Calculated properties

Q: What does r2SCAN meta-GGA give for Sr2ZnHfS5 (space group Cmc21)?
A: The C11 is 130 GPa, the C12 is 28.7 GPa, the C13 is 28.9 GPa, the C22 is 80.1 GPa, the C23 is 40.9 GPa and the C33 is 70.1 GPa.

Q: What does r2SCAN+rVV10 give for HgCaRb₂Br₆ (space group P2₁/c, monoclinic)?
A: The average Bader volume per Rb atom is 28.6 Å³, the average Bader volume per Ca atom is 13.6 Å³, the average Bader volume per Hg atom is 20.8 Å³ and the average Bader volume per Br atom is 39.9 Å³.